Computed values

compound & system & functional & r$_{rms}$ of the excess-electron orbital (fragmented anion) [Å] \\
\hline
gaseous GaMe2(PH3) & name: dimethyl(phosphine)gallium & ωB97M-V//ωB97X-D3(BJ) & 2.3 \\